crystal; system; theory; remark; most negative segregation energy among the sites, from the most stable site in bulk Mo (negative = attractive) [eV]
Ta solute at the bcc Mo Σ13 (510)[001] STGB; 1.32 solute atoms per nm²; DFT-r2SCAN; this method missed its lab check; -0.35